Simulation summary

Crystal & Case & Method & Remark & Result \\
\hline
amorphous In-Ga mixed oxide with a molar In-to-Ga ratio of 1:5 & O atom (bonded to 3 Ga at 1.81 to 2.03 Å), defect-free, quenched sample 5 & LAK on r2SCAN geometries & such values missed their lab check; a learned potential made the glass & ¹⁷O quadrupole coupling constant (C_Q) 4.43 MHz \\
amorphous In-Zn mixed oxide with a molar In-to-Zn ratio of 1:2 & O atom (bonded to 2 In and 2 Zn at 1.94 to 2.24 Å), defect-free, quenched sample 5 & LAK on r2SCAN geometries & such values missed their lab check; a learned potential made the glass & ¹⁷O quadrupole coupling constant (C_Q) 1.77 MHz \\
amorphous In-Ga oxide (In:Ga = 2:1) & O atom (bonded to 3 In and 1 Ga; 2.54 Å from the defect) at an O vacancy holding two H (charge 0; as two H on metals; the missing O was bonded to 2 In and 1 Ga; nearest metals Ga at 1.9 Å, In at 2.0 Å, In at 2.1 Å, In at 3.4 Å and In at 3.8 Å) & r2SCAN & such values missed their lab check; a learned potential made the glass; the structure isn't a minimum in HSE06; includes a lasting rearrangement of the glass & ¹⁷O quadrupole coupling constant (C_Q) -2.20 MHz; asymmetry η_Q of the quadrupole coupling tensor 0.29 \\
amorphous Ga-Zn mixed oxide with a molar Ga-to-Zn ratio of 1:2 & O atom (bonded to 1 Ga and 2 Zn; 2.87 Å from the defect) at interstitial H (charge -1; as H on metal; nearest metals Zn at 1.7 Å, Ga at 1.8 Å, Ga at 2.7 Å, Zn at 2.8 Å and Zn at 3.0 Å) & HSE06 on r2SCAN geometries & such values missed their lab check; a learned potential made the glass; usually not the lowest form at this charge; includes a lasting rearrangement of the glass & ¹⁷O quadrupole coupling constant (C_Q) 4.36 MHz \\